MnNi3 (space group P63/mmc); PBEsol+DMFT; max. long-lived d moment (PM state) 3.310 μB; largest equal-time local magnetic moment of any d shell 3.523 μB
Cu2MnS3SeSi (space group Cm), 5 GPa; PBEsol+DMFT; max. long-lived d moment (PM state) 4.760 μB; largest equal-time local magnetic moment of any d shell 4.786 μB
Au5Mo (space group P-62m), +1% equibiaxial strain in (0001); PBEsol+DMFT; max. long-lived d moment (PM state) 1.166 μB; largest equal-time local magnetic moment of any d shell 2.213 μB; quasiparticle mass renormalisation 1.951
AgCoLa2 (space group P21/m), +0.75% [010] uniaxial strain; PBEsol+DMFT; max. long-lived d moment (PM state) 0.130 μB; largest equal-time local magnetic moment of any d shell 1.445 μB; quasiparticle mass renormalisation 1.136
Co3FeV2 (space group C2), +3% equibiaxial strain in (001); PBEsol+DMFT; max. long-lived d moment (PM state) 1.360 μB; largest equal-time local magnetic moment of any d shell 2.147 μB; quasiparticle mass renormalisation 2.087
V2Se (space group P4/nmm), +2.4% uniaxial strain along [001], other dimensions held; PBEsol+DMFT; max. long-lived d moment (PM state) 0.274 μB; largest equal-time local magnetic moment of any d shell 1.909 μB; quasiparticle mass renormalisation 1.313
PtRuTa2 (space group Cmmm), uniaxial strain ∥ [001]: +1.6%, transverse dimensions constant; PBEsol+DMFT; max. long-lived d moment (PM state) 0.000 μB; largest equal-time local magnetic moment of any d shell 1.489 μB; quasiparticle mass renormalisation 1.026
Cd2NiC10N4O8H14Cl4 (space group P-1); PBEsol+DMFT; max. long-lived d moment (PM state) 1.851 μB; largest equal-time local magnetic moment of any d shell 1.895 μB
CoFe6Ni (space group Cmmm), [010], [100] shear strain component = +6.75%; PBEsol+DMFT; max. long-lived d moment (PM state) 2.066 μB; largest equal-time local magnetic moment of any d shell 2.493 μB
C4CoFeMn2 (space group I-4), uniaxial strain ∥ [001]: -3.6%, transverse dimensions constant; PBEsol+DMFT; max. long-lived d moment (PM state) 0.607 μB; largest equal-time local magnetic moment of any d shell 1.916 μB; quasiparticle mass renormalisation 1.747
Al7Co5 (space group Amm2); PBEsol+DMFT; max. long-lived d moment (PM state) 0.345 μB; largest equal-time local magnetic moment of any d shell 1.391 μB; quasiparticle mass renormalisation 1.462
IrRu2Ti3 (space group I4/mmm), (001) plane strained biaxially by +2.4%, remaining dimensions unchanged; PBEsol+DMFT; max. long-lived d moment (PM state) 0.128 μB; largest equal-time local magnetic moment of any d shell 1.565 μB; quasiparticle mass renormalisation 1.152